Simulation summary

GGA-PBE predicts that a (1 0 0)-oriented surface of NaAlGe (P4/nmm, #129) (10.4-Å-thick slab) has a DOS within ~0.2 eV of EF of 0.179 states/eV per atom.

GGA-PBE predicts that WNbSi4 (C2/m, #12) has an a-axis length of 8.666 Å, a cell length b of 3.257 Å and a c-axis lattice parameter of 6.513 Å.